Computed values

optB88-vdW//rev-vdW-DF2 gives the reaction Rh(acac)(cod)* → Rh(cyclo[CCH2CH2CHCHCH2CH2CH])(acac)* + H* on Rh(211) precovered with 1.1 acac per nm² (1.78 nm² cell, acac: acetylacetonate, cod: 1,5-cyclooctadiene) (remark: the same calculation in rev-vdW-DF2 missed its lab check on clean surfaces' barriers; the clean surface was searched harder than the layer) an ETS(covered) − ETS(clean), both relative to the gas phase of -0.07 eV.
rev-vdW-DF2 predicts that the reaction MoCp2Cl2* + H* → MoCp2Cl* + HCl* on Mo(110) precovered with 11.4 H per nm² (1.75 nm² cell) (remark: this method missed its lab check on clean surfaces' barriers; a lower path, on which other bonds change too, may exist; the clean surface was searched harder than the layer; only an estimate, as no saddle converged; it binds differently on the clean surface; the clean surface's cell may differ in width; the clean surface's value is doubtful) has an ETS(covered) − ETS(clean), both relative to the gas phase of 0.80 eV.
rev-vdW-DF2 gives the dissociation of adsorbed CH3OH into adsorbed CH2OH and H on the Ru(0001) surface precovered with 1.9 MeCp ligands per nm² (1.59 nm² cell) (remark: this method missed its lab check on clean surfaces' barriers; the clean surface's cell may differ in width) an ETS(covered) − ETS(clean), both relative to the gas phase of 0.15 eV.